formula	space group	theory	remark	result
ZrNi₃Zn₉	C2/m	r2SCAN	-	C44 94.7 GPa; C55 57.9 GPa; C66 69.3 GPa; C15 -2.3 GPa; C25 -1.5 GPa; C35 0.7 GPa
Ba₂DyCu₃O₇	Pmmm	r2SCAN	-	C44 58.7 GPa; C55 47.9 GPa; C66 97.5 GPa
YMgInS₄	Imma	r2SCAN	-	C44 35.1 GPa; C55 35.9 GPa; C66 17.8 GPa
Ho₂O₂(SO₄)	C2/c	r2SCAN	-	C46 -0.9 GPa
VIrP	Pnma	r2SCAN	-	C44 108 GPa; C55 135 GPa; C66 103 GPa
CaAu2Sn2	C2/m	r2SCAN	-	C11 108 GPa; C12 51.7 GPa; C13 60.3 GPa; C22 96.8 GPa; C23 55.3 GPa; C33 110 GPa
CrWO4	P21/c	r2SCAN+U	-	C44 150 GPa; C55 109 GPa; C66 193 GPa; C15 50.0 GPa; C25 -20.6 GPa; C35 26.7 GPa
Mg₂MnAl₃	Cmcm	r2SCAN	-	C11 143 GPa; C12 41.1 GPa; C13 37.1 GPa; C22 145 GPa; C23 17.5 GPa; C33 157 GPa
RbSrBr₂Cl	Cmcm	r2SCAN+rVV10	-	C44 10.5 GPa; C55 7.3 GPa; C66 14.8 GPa
BaFeAl₃	Pm3̄m	r2SCAN	-	C11 171 GPa; C12 -0.4 GPa; C44 40.1 GPa
Hf2ZnP	P21/m	r2SCAN	-	C46 30.2 GPa
PtCu4Si	C2/m	r2SCAN	-	C44 88.6 GPa; C55 59.0 GPa; C66 55.9 GPa; C15 17.0 GPa; C25 16.3 GPa; C35 -59.2 GPa
Mg₂PdAu₂	C2/m	r2SCAN	elastically unstable	C11 176 GPa; C12 88.9 GPa; C13 68.5 GPa; C22 174 GPa; C23 67.3 GPa; C33 178 GPa
WO(PO4)	C2/c	r2SCAN+U	-	C46 -6.9 GPa
CaAl2SiN4	Pmn21	r2SCAN	-	C11 303 GPa; C12 158 GPa; C13 115 GPa; C22 263 GPa; C23 76.4 GPa; C33 364 GPa
ordered MgSnAs₁.₅P₀.₅	C2	r2SCAN+rVV10	-	C46 1.3 GPa